DFT results

LDA against the same structure relaxed again run on B2 BaSe, compare: structure finished: ΔE (LDA) relative to the lower-lying structure reported for this attempt = 128 meV atom⁻¹